Simulation summary

Tb5Se4 (R-3m, #166) by r2SCAN => shear modulus 29 GPa, Young's modulus 78 GPa
TiCr3Al2C2 (P3m1, #156) by r2SCAN => formation energy -0.28 eV/atom
Y2C electride, (0001) surface by r2SCAN (remark: on (0001), next to Y) => energy of H2's fragments side by side in r2SCAN -2.14 eV
Ta2Co3Si (P63/mmc), (11-22) surface by r2SCAN => surface energy 2.77 J/m2